Computed values

r2SCAN run on IrPt3Si2 [Cm] finished: volume = 15 Å³/atom
PET-MAD-S 1.6 (machine-learned potential) run on AlGa2In3N6 [P3m1] finished: volume = 13 Å³/atom
MACE-MPA-0 (machine-learned potential) run on TiNbCr4 [F-43m] finished: volume = 14 Å³/atom
r2SCAN run on ZrScN2 [P4/mmm] finished: volume = 12 Å³/atom